We ran r2SCAN+rVV10 on the etch step (*Si)2(*SiH)Si(CH3) + HF(g) → (*Si)2SiF(CH3) + *SiH2 (HF breaking the Si-Si dimer bond) on Si(100)-(2×1), with one H on each dimer atom (1.18 nm² cell) and found that its change in the cell's outward dipole (at the transition state, from the surface before the step) is -0.13 e Å, its Hirshfeld charge of the reacting F atom (at the transition state) is -0.14 e, its Hirshfeld charge of the reacting H atom (at the transition state) is 0.04 e and its change in the cell's outward dipole (with the products adsorbed, from the surface before the step) is -0.06 e Å. When the etch step CCl4(g) → CCl2 (near the surface, with no covalent bond to it) + Cl (on 1 Ge) + Cl (on 1 Si) (CCl4 breaking its C-Cl bond) on bare Si0.5Ge0.5(100), with buckled dimers (p(2×2)) (1.22 nm² surface cell) is calculated with r2SCAN+rVV10 (remark: one random arrangement of the alloy), the change in the cell's outward dipole (with the products adsorbed, from the surface before the step) is -0.32 e Å. When the etch step (*N)2(*NH)TiF + HF(g) → (*N)2TiF2···*NH2 (HF adding across the Ti-N back bond (to *NH); Ti in place of the reacting Si atom) on β-Si3N4(0001) with NH2 and NH coverages of 6.0 and 6.0 nm⁻² (1.50 nm² surface cell) is calculated with r2SCAN+rVV10, the change in the cell's outward dipole (with the products adsorbed, from the surface before the step) is -0.12 e Å. We ran r2SCAN+rVV10 on the etch step (*O)2HfF2 + HF(g) → (*O)HfF3 + *OH (HF breaking the Hf-O back bond; once the site has reacted with 1 HF; Hf in place of the reacting Si atom; the site also has a dative bond to *OH) on (101) surface of α-cristobalite SiO2 with a single-silanol density of 4.9 nm⁻² (1.63 nm² surface cell) (remark: the saddle covers only part of the step) and found that its change in the cell's outward dipole (at the transition state, from the surface before the step) is -0.04 e Å. When a neutral Sn atom on Si's site in biaxially strained H-passivated Si(001)-2×1 (ε = −3.0%) (2.22 nm² supercell) is calculated with r2SCAN+rVV10, the change in the cell's outward dipole (with Sn in the sixth atomic layer, from the slab with Sn in the ninth atomic layer) is 0.00 e Å. When the etch step *ZrF4 + *O + HF(g) + H2O(g) → *ZrF4-F + *O-H + H2O(g) (HF splitting its H-F bond over ZrF4 and O, with H2O as the proton's relay) on fluorinated monoclinic ZrO2(-111), with 18.0 F per nm² (at a site with one Zr that starts bonded to O at 1.97, O at 1.99, O at 2.24, F at 2.02, F at 2.07, F at 2.16 and F at 2.36 Å, 1.33 nm² cell) is calculated with r2SCAN+rVV10 (remark: the surface is metastable, as it has a lower form), the change in the cell's outward dipole (after the step, with any gaseous product gone, from the surface before the step) is -0.10 e Å. When the etch step (*Ge)2(*GeH)GeH + HBr(g) → (*Ge)2(*GeH)GeBr + H2(g) (HBr replacing H) on Ge(100)-(2×1):H with one H per dimer atom (1.28 nm² surface cell) is calculated with r2SCAN+rVV10, the change in the cell's outward dipole (at the transition state, from the surface before the step) is -0.49 e Å, the Hirshfeld charge of the reacting Ge atom (at the transition state) is 0.16 e, the Hirshfeld charge of the reacting Br atom (at the transition state) is -0.28 e and the change in the cell's outward dipole (after the step, with any gaseous product gone, from the surface before the step) is -0.21 e Å. When the etch step (*C)3Si(OH) + HF(g) + H2O(g) → (*C)2SiF(OH) + *CH + H2O(g) (HF breaking the Si-C back bond, with H2O as the proton's relay) on 4H-SiC(0001) with one OH bonded to every surface silicon atom (0.98 nm² surface cell) is calculated with r2SCAN+rVV10 (remark: on the hexagonally stacked one of this polytype's two terraces), the change in the cell's outward dipole (after the step, with any gaseous product gone, from the surface before the step) is -0.11 e Å. We ran r2SCAN+rVV10 on the reaction P2(g) → P2* (adsorption of a growth species) on hydrogen-covered GaP(001)-(2×2) surface (one H on each dimer, 1.18 nm² cell) and found that its change in the cell's outward dipole (with the molecule adsorbed, from the slab before adsorption) is -0.08 e Å. When the reaction HfCl4 → HfCl3* + Cl* (dissociative adsorption) on bare amorphous HfO2 (1.19 nm² cell) is calculated with r2SCAN+rVV10 (remark: one patch of a glass that a learned potential made), the change in the cell's outward dipole (with the products adsorbed, from the surface before the step) is -0.49 e Å. We ran r2SCAN+rVV10 on a neutral P atom on C's site in hydrogen-covered (000-1) surface of 4H-SiC (0.98 nm² supercell) (remark: a state is metallic, and so sensitive to the k-mesh) and found that its change in the cell's outward dipole (with P in the third atomic layer, from the slab with P in the fifth atomic layer) is 0.17 e Å.